Computed values

Formula; Symmetry; System; Theory; Remark; Surface energy relative to the bulk and H2 molecules [J/m²]
rhombohedral SiGe(10-10); R-3m, #166; 4.6 Å thick hydrogen-passivated film; MACE-MPA-0 (machine-learned potential); -; 0.291
4H-Ge(0001); -; 13.3 Å thick hydrogen-passivated film; LAK; doubtful: it includes the strain energy of another functional's geometry; 0.213